According to optB88-vdW//rev-vdW-DF2, CHCN(ads) → CH(ads) + CN(ads) on Mo(110) (remark: not checked against measurements) has a ΔE of reaction with adsorbates at infinite separation of -0.98 eV.

At the optB88-vdW//rev-vdW-DF2 level, the reaction cyclo[C(C(CH)(CH2))CCHC(CH3)CHCH]* + O* → cyclo[C(C(CH)(CH2))CCHC(CH2)CHCH]* + OH* on Ru(10-15) (remark: not checked against measurements) shows a ΔE of reaction with adsorbates at infinite separation of 0.03 eV.